compound; symmetry; system; theory; result
W2HfO8; P-3m1, No. 164; start: r²SCAN; G₀W₀@r2SCAN; "least direct gap by G0W0 from r2SCAN 6.42 eV; excess of the least direct gap over the band gap by G0W0 from r2SCAN 0.09 eV"
Ba3Pt; Pnma; -; r2SCAN meta-GGA; "density 5.57 g/cm³; energy above competing phases 84 meV/atom; cohesive energy 3.44 eV/atom; states at Fermi level 0.80 per eV per atom"